Computed values

Q: What does transition-state theory on r2SCAN+rVV10 give for the reaction O-H* + Ru(tmm)(CO)3 → O-Ru(CO)3(tmm·H)* (Ru(tmm)(CO)3 = tricarbonyl(trimethylenemethane)ruthenium) at a full inhibitor layer of butyl(dimethylamino)dimethylsilane (bound by SiMe2(nBu)(NMe2) + H* → SiC6H15* + C2H7N; 2.1 per nm²) on amorphous SiO₂ with 4.1 OH/nm² (1.45 nm² surface unit cell, gas-phase pressure of 10 Pa) (remark: not checked against measurements; from a constrained structure, not a true saddle; one patch of a glass that a learned potential made; the product can fall back, so it assumes a further step that takes 1 s; the slab has a lower form; with estimated vibrations)?
A: The log10 of the net rate per site in s⁻¹, ignoring competing reactions (150 °C) is -17.5, the log10 of the net rate per site in s⁻¹, ignoring competing reactions (250 °C) is -16.9 and the log10 of the net rate per site in s⁻¹, ignoring competing reactions (350 °C) is -16.5.